r²SCAN+rVV10 predicts that vacancy-compensated Tb-doped Hf0.5Zr0.5O2 (monoclinic, P21/c) with 12.5% Tb on cation sites and 3.12% vacancies on O sites (zero external stress, random alloy modelled by one Hf14Zr14Tb4O62 SQS) has an effective coordination number of terbium of 6.6, a mean bond length around Tb of 2.298 Å, an effective coordination number of hafnium of 6.5, a mean bond length around Hf of 2.120 Å, an effective coordination number of zirconium of 6.5 and a mean bond length around Zr of 2.137 Å.